We ran HSE06 on MgAgCl3 [P-31m] (+2.4% biaxial strain in the (11-20) plane) and found that its calculated lowest direct bandgap is 4.601 eV. We ran HSE06 on CdZn3Ge2O8 [R-3m] and found that its calculated lowest direct bandgap is 2.952 eV.